Calculated properties

We ran DFT-r2SCAN on interstitial Fe (Feᵢ) diffusion in titanium aluminum nitride TiAlN₂ (I4₁/amd, #141) (an ordered alloy) and found that its Q_Bader(Fe), lowest-energy state is -0.31 e, its magnetic moment of Fe in the lowest-energy state is 1.06 μ_B, its relaxation volume in the lowest-energy state is 18.7 Å3, its minimum Fe-N distance in the ground state is 1.83 Å, its minimum Fe-Al distance in the ground state is 2.10 Å and its minimum Fe-Ti distance in the ground state is 2.25 Å.

We ran DFT-r2SCAN on the point defect Fe_N in tantalum nitride Ta₄N₃ (I4/mmm, #139) (vacancy-ordered rock-salt structure, the lowest of the inequivalent sites) and found that its Fe Bader charge is -1.75 e, its local magnetic moment on Fe is 0 μ_B, its relaxation volume ΔV_rel is 10.8 Å3 and its nearest Fe–Ta separation is 2.25 Å.

We ran DFT-r2SCAN on vacancy-mediated migration of Fe in titanium carbide TiC (Fm3̄m, #225) (on C's site, paired with a vacancy of C) and found that its Bader charge on Fe at the saddle point is -0.29 e, its μ(Fe) at the transition state is 1.33 μ_B, its relaxation volume ΔV_rel at the transition state is 15.3 Å3, its d_min(Fe-C) at the TS is 1.85 Å and its d_min(Fe-Ti) at the TS is 2.11 Å.